{"formula": "Cu₃GeO₂(PO₄)₂", "sg": "P2₁/m, #11", "case": "temperature: 600 K", "xc": "DFT-r2SCAN", "phononic part of the thermal conductivity [W/(m K)]": 1.6, "isotopically pure κ_ph [W/(m K)]": 1.6, "lattice thermal conductivity at a grain size of 100 nm [W/(m K)]": 1.5, "lattice thermal diffusivity [mm²/s]": 0.51, "anharmonic phonon linewidth as a percentage of phonon frequency (weighted by heat capacity)": 4.5}
{"formula": "CrNiPt₆", "sg": "P4/mmm, #123", "xc": "DFT-r2SCAN", "V_zz at the Cr nucleus [×10²¹ V/m²]": 0.29, "electric field gradient asymmetry η at the chromium nucleus": 0.00, "magnitude of e²qQ/h at the Cr site [MHz]": 1.04, "frequency of the uppermost Cr NQR line [MHz]": 0.518}
{"formula": "TiCo₄Al₃", "sg": "I4/mmm, #139", "xc": "r²SCAN + SOC", "orbital moment per Co atom (M ∥ c) [Bohr magnetons]": 0.029, "orbital moment of Co for a-axis magnetisation [Bohr magnetons]": 0.029}
{"formula": "high-pressure orthorhombic FeP₄", "case": "mobile electrons", "xc": "HSE06 + SOC", "maximum PF/τ at 300 K with a Seebeck coefficient of at least 100 μV/K in magnitude [×10¹⁰ W/(m K² s)]": 8.9}
{"formula": "SrAu₂ZnIn", "sg": "I-4m2, #119", "xc": "DFT-r2SCAN", "magnitude of e²qQ/h at the Au site [MHz]": 204, "frequency of the uppermost Au NQR line [MHz]": 110}
{"formula": "PdRhIrO₆", "sg": "P-31c, #163", "xc": "DFT-r2SCAN", "V_zz at the Ir nucleus [×10²¹ V/m²]": 9.13, "electric field gradient asymmetry η at the iridium nucleus": 0.00, "magnitude of e²qQ/h at the Ir site [MHz]": 180, "frequency of the uppermost Ir NQR line [MHz]": 90.1}
{"formula": "Ni₄₈Zr₂₇P₂₅ glass", "xc": "DFT-r2SCAN", "remark": "a learned potential made the glass; the density missed its lab check", "mean coordination by solid-angle shells": 11.157, "mean bond length by solid-angle shells [Å]": 2.667}
{"formula": "InGaN (In content 18.75%)/AlGaN (Al content 50%) heterojunction (substrate: GaN(10−10))", "xc": "HSE06 + SOC", "remark": "this method failed a lab check: barrier for holes", "valence-band offset (first layer minus the second layer) [eV]": 0.436}
{"formula": "KFeVS₃", "sg": "P2₁/m, #11", "xc": "DFT-HSE06", "computed direct band gap [eV]": 1.71}
{"formula": "AgMnO₄", "sg": "P2₁/c, #14", "xc": "r²SCAN + SOC", "remark": "The undoped crystal's own electrons and holes change the coefficient by 10 μV/K or more up to 10¹⁸ per cm³ at 600 K and up to 10²⁰ at 900 K, and the second set's often at heavier doping and lower temperature too. Those values hang on the gap, and on giving electrons and holes the same relaxation time. r2SCAN usually makes a gap too narrow. HSE06 gives these bands a gap of 1.41 eV", "Seebeck coefficient along the maximum-conductivity direction at zero doping and T = 300 K [μV K⁻¹]": 418, "thermoelectric power of the undoped crystal along its second-best conducting axis at 900 K [μV K⁻¹]": -16, "intrinsic Seebeck coefficient along the least conductive principal axis at 300 K [μV K⁻¹]": 223}
{"formula": "V₂CrAl", "sg": "P4/mmm, #123", "xc": "DFT-r2SCAN", "remark": "The state that began with all its spins parallel has lost its moments, and lies 38 meV per spin above this order in r2SCAN, which is far less than parallel spins do in the model. So its spins don't follow the model, and none of these values can be relied on", "Néel temperature T_N [K]": 1380, "T_MF [K]": 2090, "paramagnetic Curie–Weiss temperature [K]": -2960, "magnon band width [meV]": 892, "spin-wave velocity v_sw (maximum) [km/s]": 110, "slowest spin-wave velocity v_sw [km/s]": 50}
{"formula": "IrF3", "sg": "R-3c", "case": "V on Ir's site, in the growth that favours it most", "xc": "r²SCAN with HSE06 band edges", "remark": "further charges may be stable", "defect formation energy at the valence band maximum (q = +2) [eV]": 0.29, "defect formation energy at the valence band maximum (q = 0) [eV]": 0.40}
{"formula": "VPdAu", "sg": "I4mm, #107", "xc": "r²SCAN + SOC", "V orbital moment for magnetization along [1 −1 0] [Bohr magnetons]": 0.030, "V orbital moment for magnetization along [110] [Bohr magnetons]": 0.031}
{"formula": "Ba2TiO4", "sg": "P21/c", "case": "Cl on O's site, site 4e at 0.14 0.68 0.64, in the growth that favours it most", "xc": "r²SCAN with HSE06 band edges", "remark": "further charges may be stable", "defect formation enthalpy with the Fermi energy at midgap [eV]": 0.69}
{"formula": "Ti₂CBi", "sg": "Pmmn, #59", "xc": "r²SCAN+rVV10", "elastic stiffness constant C55 [GPa]": 9.0}
{"formula": "beta-ZnP₂O₆", "xc": "DFT-r2SCAN", "single-axis rms displacement u_rms (Zn, 0 K) [Å]": 0.047, "single-axis rms displacement u_rms (P, 0 K) [Å]": 0.044, "single-axis rms displacement u_rms (O, 0 K) [Å]": 0.066}